According to PBEsol, Hf3Si5Ge in C2 (on the lattice of Ti3Si5Ge) has a density of states within about 0.2 eV of the Fermi level of 0.332 states/eV per atom, a shear modulus (Hill average) of 139.1 GPa, a Young's modulus (Hill average) of 349.6 GPa, a Poisson's ratio (Hill average) of 0.257, a longitudinal speed of sound in a polycrystal of 6.585 km/s and a transverse speed of sound in a polycrystal of 3.767 km/s. At the LDA level, CrFePt₆ in No. 123 shows a density of states within about 0.2 eV of the Fermi level of 1.389 states/eV per atom, a spin polarisation near the Fermi level of 15.00 % and a largest spin moment on one atom of 3.045 μB. At the HSE06 level, Al5PAs4 in R-3m shows a density of states within about 0.2 eV of the Fermi level of 0.272 states/eV per atom. According to r2SCAN, CdPbTeO6 in P312 (on the lattice of MnPbTeO6) has a density of states within about 0.2 eV of the Fermi level of 0.441 states/eV per atom. At the r2SCAN level, In₃Mg₄Sn in No. 123 (remark: doubtful) shows a density of states within about 0.2 eV of the Fermi level of 0.388 states/eV per atom. According to vdW-DF2, Pt₂S₃ (platinum sesquisulfide) in No. 166 (at 3 GPa) has a density of states within about 0.2 eV of the Fermi level of 0.237 states/eV per atom. According to PBEsol, LaPb in No. 221 has a density of states within about 0.2 eV of the Fermi level of 1.430 states/eV per atom and a mean Fermi velocity of 3.819 10⁵ m/s. According to r2SCAN, VTe2 in P-3m1 has a density of states within about 0.2 eV of the Fermi level of 0.724 states/eV per atom, a mean Fermi velocity of 2.461 10⁵ m/s, a spin polarisation near the Fermi level of 73.45 % and a largest spin moment on one atom of 1.595 μB. According to HSE06, BiLa₄Te₃ in No. 65 has a density of states within about 0.2 eV of the Fermi level of 0.461 states/eV per atom. According to PBEsol, Pt2In3 in P-3m1 (-1.5% uniaxial strain along [0001]) has a density of states within about 0.2 eV of the Fermi level of 0.245 states/eV per atom, an energy relative to the unstrained cell of 1.856 meV/atom and a uniaxial stress, positive in tension of -2.142 GPa. According to rev-vdW-DF2, CHfN₃Ti₃ in No. 123 has a density of states within about 0.2 eV of the Fermi level of 0.386 states/eV per atom. According to PBEsol, Y2Ru3Cu in R-3m (+3.6% biaxial strain in the (0001) plane) has a density of states within about 0.2 eV of the Fermi level of 1.161 states/eV per atom, an energy relative to the unstrained cell of 38.62 meV/atom and a mean in-plane stress, positive in tension of 9.467 GPa. At the HSE12 level, Pd₂SbZr in No. 194 shows a density of states within about 0.2 eV of the Fermi level of 0.421 states/eV per atom. At the r2SCAN+SOC level, Fe₄IrTi in No. 216 (spins up-up-down-down) shows a density of states within about 0.2 eV of the Fermi level of 1.075 states/eV per atom, a largest spin moment on one atom of 2.083 μB and a largest orbital moment on one atom, in size of 0.059 μB. According to PBEsol, MoPd₈ in No. 139 (+0.75% biaxial strain in the (001) plane) (remark: doubtful: the average over energy may be far from the value at the Fermi level itself, and can even change the other way) has a density of states within about 0.2 eV of the Fermi level of 0.877 states/eV per atom. According to r2SCAN, Al₄AuGe₂Sc₂ in No. 139 has a density of states within about 0.2 eV of the Fermi level of 0.358 states/eV per atom.